r2SCAN meta-GGA run on Sr2Mg12Zn7 (P-6, hexagonal), Mg–Zn antisite pair, charge: 0 finished: energy to exchange two nearby atoms = 0.28 eV
r2SCAN+rVV10 run on Ba6Te5 (C2/m, monoclinic), Ba–Te antisite pair, charge: 0 (remark: ends as another defect, in which an exchanged atom lies far from the site that it was given) finished: energy to exchange two nearby atoms = 3.57 eV
r2SCAN+U run on BaCo(PO4)2 (C2/m, monoclinic), Ba–Co antisite pair, charge: 0 finished: energy to exchange two nearby atoms = 6.02 eV
r2SCAN meta-GGA run on Zr3Pd4 (R-3, rhombohedral), Pd–Zr antisite pair, charge: 0 finished: energy to exchange two nearby atoms = 1.70 eV